Simulation summary

At the HSE06 on r2SCAN+rVV10 geometries level, a t-ZrO2 (110) slab in vacuum (P42/nmc, 6 cation layers) (indexed on a 3.6 × 3.6 × 5.2 Å cell, with 1 × (O replaced by 2 F) on each face per 26 Å² cell) (remark: not checked against measurements) shows an energy of the crystal that it was cut from relative to the bulk monoclinic (P21/c) phase of 95.3 meV per cation.

At the r2SCAN on r2SCAN+rVV10 geometries level, a free-standing (101) slab of polar orthorhombic (Pca21) Hf0.5Zr0.5O2 with 4 cation layers (polar axis c, Hf and Zr in alternate planes, 1×2 cell, with 1 × (O²⁻ added on the positive face and O²⁻ taken off on the negative face) per 74 Å² cell) (remark: not checked against measurements) shows an energy of the crystal that it was cut from relative to the bulk monoclinic (P21/c) phase of 54.6 meV per cation.

At the r2SCAN+rVV10 level, a free-standing (011) slab of polar orthorhombic (Pca21) HfO2 with 8 cation layers (polar axis c, in-plane lattice relaxed, with areas as cut, bare, faces named by its polarization as cut) (remark: not checked against measurements) shows an energy of the crystal that it was cut from relative to the bulk monoclinic (P21/c) phase of 44.8 meV per cation.